Computed values

formula; symmetry; functional; remark; conduction-band effective mass [m0]
Ag₂PbS₂; No. 164; GGA-PBE; doubtful: the gap is so narrow that the bands may be inverted; 0.14